Ni-Au compound NiAu2 [I4/mmm, No. 139] | AM05 (remark: doubtful: the average over energy may be far from the value at the Fermi level itself, and can even change the other way) | density of states within about 0.2 eV of the Fermi level 0.887 states/eV per atom | mean Fermi velocity 3.508 10⁵ m/s
molybdenum triselenide (MoSe3) [P21/c, No. 14] | PET-OMAD-S (machine-learned potential) | lowest optical phonon at the zone centre (negative if imaginary) 14.54 cm⁻¹
rock-salt BaO [Fm-3m] | HSE06+BSE | refractive index at 589 nm with excitons 2.178 [experimental value: refractive index = 1.98 (rock-salt, at 589 nm)]
Mo3 S5 Sn1 Te3 [P3m1, No. 156] | LDA (remark: doubtful: it includes the strain energy of another functional's geometry) | formation energy -0.6 eV per atom
SnSi4Ge2C [Pm], -1% biaxial strain in the (001) plane | PBEsol | volume 19 Å³ per atom
Ba3 Ca1 Fe1 O9 Ru1 [P3m1, No. 156] | AM05 (remark: doubtful: it includes the strain energy of another functional's geometry) | energy of mixing from Ba3CaRu2O9 and Ba3CaFe2O9 in the P-3m1 structure 7.502 meV/atom
NaInSe2 (sodium indium selenide) [I-42d, No. 122] | PBEsol (remark: without LO-TO splitting) | highest zone-center phonon frequency 216 cm⁻¹
CaLaPd2As2 (calcium lanthanum palladium arsenide) [C2/m, No. 12] | BEEF-vdW | volume 23 Å³ per atom
Sc3NiGa3Si2 (scandium nickel gallium silicide) [P-62m, No. 189] | PET-OMat-S (machine-learned potential) | formation energy -0.7 eV per atom
As1 Cd1 P1 Sn1 [Cc, No. 9] | SevenNet-0 (machine-learned potential) | volume 28 Å³ per atom
In4GaSb5 [Imm2], +1.2% biaxial strain in the (001) plane | r2SCAN (remark: without LO-TO splitting) | highest zone-center phonon frequency 198 cm⁻¹
ordered Ba0.5Ca0.5AgAs [P-3m1, No. 164], -1% (11-20) biaxial strain | HSE06 | theoretical smallest direct gap 0.529 eV | energy relative to the unstrained cell 1.645 meV/atom | mean in-plane stress, positive in tension -1.075 GPa
Zr3NiO (zirconium nickel oxide) [Cmcm, No. 63], +0.75% (010) biaxial strain | r2SCAN | lattice constant a 3.360 Å | lattice constant b 10.88 Å | lattice constant c 8.852 Å | density 7.151 g/cm³ | mean distance to the nearest neighbour 2.372 Å | shortest distance from O to its first shell of neighbours 2.292 Å
ordered PbS0.25Se0.5Te0.25 [P2/m, No. 10] | PBEsol (remark: without LO-TO splitting) | highest zone-center phonon frequency 164 cm⁻¹
C1 Ge4 Sn3 [P3m1, No. 156] | r2SCAN | lattice constant a 4.049 Å | lattice constant c 13.53 Å | density 5.695 g/cm³ | mean distance to the nearest neighbour 2.388 Å | shortest distance from C to its first shell of neighbours 2.014 Å | longest distance from C to its first shell of neighbours 2.014 Å
ordered In0.25Al0.75P0.5As0.5 [Cm, No. 8] | HSE06 | theoretical band gap 2.1 eV
aluminium(II) oxide (AlO) [I4/mmm, No. 139] | HSE06 | highest zone-centre vibration of the computed cell 746.9 cm⁻¹
In2Ga3As4Sb [Cm], on the lattice of In2Al3As4Sb | MACE-MPA-0 (machine-learned potential) | lowest optical phonon at the zone centre (negative if imaginary) 47.33 cm⁻¹
Mg-Rh-Cu-Zn compound MgRhCuZn [Pmmm, No. 47] | MACE-MPA-0 (machine-learned potential) | formation energy -0.3 eV per atom
As2 In2 K1 O1 Rb1 [Cm, No. 8] | r2SCAN | volume 27 Å³ per atom
HfNbW2C4 (hafnium niobium tungsten carbide) [Cmmm, No. 65], constrained to the HfNbTi2C4 lattice | r2SCAN | mean distance to the nearest neighbour 2.216 Å | mean distance from the W site to its 6 nearest neighbours 2.228 Å
V-W-Ru compound V4WRu [P4/mmm, No. 123] | HSE06 | density of states within about 0.2 eV of the Fermi level 0.496 states/eV per atom
HfNb3Ti2N6 (hafnium niobium titanium nitride) [P3m1, No. 156], constrained to the HfNb3V2N6 lattice | HSE06 | theoretical band gap 0.0 eV
NaCaAs [F-43m] | LDA | formation energy -0.9 eV per atom
CdMgO2 [P4/mmm] | LDA | volume 11 Å³ per atom
As3 B5 P1 Sb1 [R3m, No. 160] | PET-OMat-S+D3(BJ) (machine-learned potential) | lowest optical phonon at the zone centre (negative if imaginary) 82.54 cm⁻¹
LiAgAl2S4 (lithium silver aluminum sulfide) [I-4, No. 82] | r2SCAN | theoretical band gap 3.3 eV
FeB [P-6m2], +2.25% biaxial strain in the (11-20) plane, other dimensions held | PET-OMAD-S (machine-learned potential) (remark: without LO-TO splitting) | highest zone-center phonon frequency 605 cm⁻¹
Ba3Bi2 [P-3m1] | HSE12s | lowest optical phonon at the zone centre (negative if imaginary) 49.58 cm⁻¹
NaHfS2 (sodium hafnium sulfide) [R-3m, No. 166] | r2SCAN | resistivity times mean free path, ρλ (in the basal plane) 12.43 10⁻¹⁶ Ω m² | resistivity times mean free path, ρλ (along c) 159.5 10⁻¹⁶ Ω m²
Li6SbAs [P4/nmm], 2 + 2 superlattice | PBEsol | bulk modulus 37 GPa
MgCd4Te5 [I-4m2], -3% biaxial strain in the (001) plane, other dimensions held | HSE06 | lowest optical phonon at the zone centre (negative if imaginary) 27.85 cm⁻¹